Simulation summary

| Crystal | Case | Method | Remark | Result |
|---|---|---|---|---|
| NiSi(010) (clean surface, Pnma indexing, b = shortest axis) | S atom (bonded to O and 2 Cl, and to Si of the surface) of intact adsorbed SOCl2, coverage 0.89 × 10¹⁴ cm⁻² | RPBE ΔSCF on r2SCAN+rVV10 geometries | not checked against measurements; the thin slab distorts; the surface is metastable, as it has a lower form; at best metastable, as a reacted form is lower | core-level S 2p3/2 binding-energy shift (relative to S bonded to O and 2 Cl in gaseous SOCl2, after adding the adsorbate-free surface's work function) -5.58 eV |
| dried a-SiO₂ with strained, exposed Si atoms and 1.4 free OH groups per nm² | S atom (bonded to H and C, and to Si of the surface) of intact adsorbed PhSH, coverage 0.69 × 10¹⁴ cm⁻² | PBEsol ΔSCF on r2SCAN+rVV10 geometries | not checked against measurements; one small patch, and a learned potential made the glass; the surface is metastable, as it has a lower form | core-level S 2p3/2 binding-energy shift (relative to S bonded to H and C in gaseous PhSH) 1.37 eV |
| clean m-HfO₂(1̄11) | S atom (bonded to H and C, and to Hf of the surface; donating an H bond to O) of intact adsorbed EtSH, coverage 0.76 × 10¹⁴ cm⁻² | PBEsol ΔSCF on r2SCAN+rVV10 geometries | not checked against measurements; at best metastable, as a reacted form is lower | core-level S 2p3/2 binding-energy shift (relative to S bonded to H and C in gaseous EtSH) -0.82 eV |
| silicon (100) surface (2×1) whose dimers each carry one hydrogen atom and one OH group, with all the groups on the same side of the row | S atom (in CH4O2S, which has no bond to the surface; bonded to 2 O and C) of reacted MeSO3H (split into CH4O2S (with no bond to the surface) and O (on Si)), coverage 0.85 × 10¹⁴ cm⁻² | r2SCAN ΔSCF on r2SCAN+rVV10 geometries | not checked against measurements; other products may be lower | core-level S 2p3/2 binding-energy shift (relative to S bonded to 3 O and C in gaseous MeSO3H) -4.12 eV; initial-state part of the S 2p3/2 shift (relative to S bonded to 3 O and C in gaseous MeSO3H) -2.53 eV; final-state (screening) part of the S 2p3/2 shift (relative to S bonded to 3 O and C in gaseous MeSO3H) -1.59 eV |
| Ru(0001) (clean surface) | S atom (bonded to 2 O, and to Ru of the surface) of intact adsorbed SO2, coverage 0.99 × 10¹⁴ cm⁻² | RPBE ΔSCF on r2SCAN+rVV10 geometries | not checked against measurements | core-level S 2p3/2 binding-energy shift (relative to S bonded to 2 O in gaseous SO2, after adding the adsorbate-free surface's work function) -5.32 eV |
| α-Al₂O₃ (0001) (hydroxylated, bridging OH: 15.3 nm⁻²) | S atom (in CH3O3S; bonded to 3 O and C; accepting 2 H bonds from O) of the adsorbed product of the step OH* + MeSO3H → O3SMe* + H2O, coverage 0.73 × 10¹⁴ cm⁻² | PBEsol ΔSCF on r2SCAN+rVV10 geometries | not checked against measurements; the product may have lower forms | core-level S 2p3/2 binding-energy shift (relative to S bonded to 3 O and C in gaseous MeSO3H) -2.14 eV |
| bare, unpassivated (110) RuAl | S atom (bonded to 2 O, and to 2 Ru of the surface) of intact adsorbed SO2, coverage 1.00 × 10¹⁴ cm⁻² | RPBE ΔSCF on r2SCAN+rVV10 geometries | not checked against measurements | core-level S 2p3/2 binding-energy shift (relative to S bonded to 2 O in gaseous SO2, after adding the adsorbate-free surface's work function) -4.96 eV |
| uncovered (111) face of CoSi₂ with a terminal silicon–cobalt–silicon trilayer | S atom (bonded to H and C, and to Co of the surface) of intact adsorbed BuSH, coverage 0.91 × 10¹⁴ cm⁻² | RPBE ΔSCF on r2SCAN+rVV10 geometries | not checked against measurements | core-level S 2p3/2 binding-energy shift (relative to S bonded to H and C in gaseous BuSH, after adding the adsorbate-free surface's work function) -0.43 eV |